WRuN (P4/nmm, no. 129), neutral point defect V$_{\mathrm{N}}$, 24 atoms/cell by r2SCAN meta-GGA → density of states within about 0.4 eV of the Fermi level 0.665 states/eV per atom